Simulation summary

wurtzite AlN with Mg on 8.33% of the cation sites and Hf on 8.33% of the cation sites, (0001) film at -1% biaxial strain, one quasi-random Al40Mg4Hf4N48 cell, single domain; LDA (remark: not checked against measurements); C11: 362 GPa; C12: 157 GPa; C13: 124 GPa; C33: 319 GPa; C44: 99 GPa
amorphous Al2O3 surface with an OH density of 7.2 nm⁻², reaction WF6 → WF5* + F* at a full inhibitor layer of bis(dimethylamino)dimethylsilane (bound by SiMe2(NMe2)2 + H* → SiC4H12N* + C2H7N; 1.8 per nm²), less one molecule per cell,, 1.11 nm² cell, gas at 10 Pa; transition-state theory on optB88-vdW//r²SCAN+rVV10 (remark: not checked against measurements; from a constrained structure, not a true saddle; one patch of a glass that a learned potential made; other bonds change too; the slab has a lower form; the top may be a constrained point on the way into the layer; with estimated vibrations); log10 k_fwd (k_fwd in s⁻¹, adsorbed reactant) at 400 °C: 8.0
zinc-blende ZnSe [F-43m], Li on Zn's site; DD-RSH-CAM (remark: a further charge may be stable; this method missed its lab check); upper limit of the stable charge-state range: 1 e; minimum stable charge state: -1 e
the gas-phase dissociation SiH2(py) → SiH2 + pyridine, py: pyridine; B2GP-PLYP-D3(BJ)//ωB97X-D3(BJ) (remark: not checked against measurements); bond dissociation energy at 0 K: 1.32 eV
unsupported (111) nanosheet of 5 cation layers taken from the cubic P-43m polymorph of HfO2, at -6% biaxial strain, bare, held to its symmetry; r²SCAN+rVV10 (remark: not checked against measurements; includes the effect of the field from its faces' net charge; keeps its phase only while its symmetry is held); surface excess stress per side of the slab, parallel to the 6.73 Å cell axis (negative if compressive): 1.69 N/m; half the slab's total excess 2D stress perpendicular to the 6.73 Å lattice vector (tensile positive): 1.68 N/m; unsigned excess shear stress τ per film face along the cell's 6.73 Å side: 0.02 N/m
interstitial H in amorphous In2O3, 180-atom sample no. 6; HISS + transition-state theory with r²SCAN prefactors (remark: a learned potential made the glass; the activation energy is too high, to judge by measurements; the highest saddle's energy is only estimated); activation energy for defect diffusion (charge +1, 100–400 °C): 1.43 eV; lg(D_0 / cm² s⁻¹), charge state +1, Arrhenius fit over 100–400 °C: -0.9
Sc-doped wurtzite AlN with Sc on 41.7% of cation sites, confined to alternate (0001) planes, stress-free, Al28Sc20N48 cell, uniform polarization reversal through the layered hexagonal structure; LDA (remark: the same calculation in r2SCAN+rVV10 missed its lab check; real films switch at far lower fields); homogeneous-switching coercive field from the path's steepest slope, forward: 8.5 MV/cm; intrinsic E_c from the steepest slope of the path (backward): 8.5 MV/cm
elementary step HCN* → CH* + N* on the Si-terminated (210) surface of HfSi (cell with b < c < a); optB88-vdW//rev-vdW-DF2 (remark: the same calculation in rev-vdW-DF2 missed its lab check); forward activation barrier from the adsorbed reactant: 0.70 eV; transition-state level on the energy profile, with the gas-phase reactant as zero: -0.98 eV
(100) face of Cu2O with 5.6 bridging OH groups per square nanometer, as a model of natively oxidized copper, against amorphous TiO2 with 4.1 OH groups per square nanometer, initial uptake of TiCl4 with no inhibitor, precursor at 10 Pa; transition-state theory on optB88-vdW//r²SCAN+rVV10 (no better than guessing on published processes) (remark: r2SCAN+rVV10 missed its lab check on sticking probabilities; first steps on ideal surfaces, not a film's selectivity; one patch of a glass that a learned potential made; this approach missed its lab check on selectivity; uptake on TiO2 may be too high); base-10 logarithm of the oxidized-Cu-to-TiO2 uptake rate ratio at 150 °C: 0.0; base-10 logarithm of the oxidized-Cu-to-TiO2 uptake rate ratio at 250 °C: 0.0; base-10 logarithm of the oxidized-Cu-to-TiO2 uptake rate ratio at 350 °C: -0.2
SiO2, recoiling Si atom, α-quartz structure, bonded to 4 O, 180-atom cell at 0 K, kicked along [-0.76 1 -0.24 0.7], 9° from pointing at a bonded neighbour, on a line that passes 0.2 Å from the O atom 1.6 Å ahead; r²SCAN molecular dynamics (remark: this method missed its lab check in oxides; from the kinematics of one head-on collision with a free atom); lowest Xe ion impact energy that can deliver the threshold recoil for any residual damage: 48.9 eV; minimum incident electron energy to transfer the threshold displacement energy (any surviving defect): 284 keV
Si-terminated C54 TiSi2(111) slab with F substituted at one Si site 3.1 Å below the surface, axes a < b < c; rev-vdW-DF2 (remark: this method missed its lab check on pure metals; the clean surface is partly reconstructed); ΔE for host + HF(g) → host with F replacing one Si + ½ H2(g) + Si(s): 1.46 eV; solute segregation energy (zero at the corresponding site 4.4 Å deep, negative where this site is more stable): -0.43 eV
4H-SiC [P6_3mc, No. 186], pair made of O replacing C and a Si vacancy defect (OC–VSi), 4H polytype, charge -2, on the Si site with 4 C at 1.88 to 1.89 Å and the C site with 4 Si at 1.88 to 1.90 Å, atom: O with 3 Si at 1.83 Å, part of the defect; r²SCAN ΔSCF (remark: such values missed their lab check); O 1s core-level binding energy shift relative to substitutional O on the C site in charge state +2: -1.75 eV; O 1s BE shift due to initial-state effects, relative to the O-on-C defect at q = +2: -2.35 eV; core-hole screening contribution to the O 1s binding-energy shift with respect to substitutional O_C with charge +2: 0.60 eV